1. Ag3PSe4 (C2): r2SCAN+rVV10 magnetization M 0.00 Bohr magnetons per atom
2. monoclinic PbSn3O8 (#10), bands: hse06, direction: fastest, kelvin: 300, field: 300, length: 50: ensemble Monte Carlo (on r2SCAN's valleys corrected by HSE06) peak electron drift velocity 2.82 10⁷ cm/s, applied field needed to bring electrons to 90% of their highest drift velocity 180 kV/cm, electron drift velocity at 300 kV/cm 2.76 10⁷ cm/s, mean electron energy ⟨E⟩ (F = 300 kV/cm) 0.767 eV, electron ⟨v⟩ over the first 50 nm travelled at F = 300 kV/cm 3.12 10⁷ cm/s, electron mobility parallel to the electric field (Monte Carlo) 440 cm²/Vs
3. Mg7Ge2Bi2 (R-3m): DFT (r2SCAN) BTE-calculated LTC along the a axis at 300 K using r2SCAN 2.13 W/m-K, b-axis κl at T = 300 K obtained by solving the BTE with the r²SCAN functional 2.13 W/m-K, c-axis lattice thermal conductivity at 300 K from the Boltzmann transport equation with r2SCAN 1.14 W/m-K, Λ at κ_cum/κL = 0.5 (r2SCAN phonon BTE, 300 K) 12.3 nm, directionally averaged lattice thermal conductivity κl at 300 K for a monoisotopic composition (Peierls–Boltzmann equation, r2SCAN) 1.83 W/m-K, four-phonon (4ph) share of scattering among the phonons responsible for heat transport at 300 K from the Peierls–Boltzmann equation in r2SCAN 15.0 %
4. ThNi2Si2 (I4/mmm): DFT-PBEsol magnetization M 0.00 Bohr magnetons per atom
5. (1 0 3) monoclinic ordered Hg0.25Zn0.75Sb2 surface (#4): r2SCAN+rVV10 surface energy per unit area 0.54 J m-2
6. cubic Lu3Au3Bi4 (#220), temperature: 300, bands: hse06, carriers: holes, doping: 19: strained cells' stresses (r2SCAN+rVV10) longitudinal elastic modulus (AMSET input) 134 GPa
7. hexagonal CaTiO2 (#194): r2SCAN+U volume per atom 11.2 Å³ per atom
8. (10-12) hexagonal MoCrC2 surface (#187), treated as non-magnetic: DFT (r2SCAN) surface energy per unit area 3.40 J m-2
9. cubic Mo2C (dimolybdenum carbide) (#224): DFT (r2SCAN) Fermi velocity (RMS average) 4.77 10⁵ m/s, plasma frequency for light polarized along a 5.02 eV, Drude plasma frequency for E ∥ b 5.02 eV, unscreened plasma frequency along c 5.02 eV
10. triclinic CsLiBe2I4Cl2 (#1): r2SCAN+rVV10 volume per atom 32.1 Å³ per atom
11. trigonal ordered Ba0.5Sr0.5Si2 (#164): DFT (r2SCAN) E_f -0.42 eV per atom
12. Ca2TeBr2 (R3m): HSE06+D3 (remark: without LO-TO splitting) highest phonon wavenumber at q = 0 (without LO–TO splitting) 253 cm-1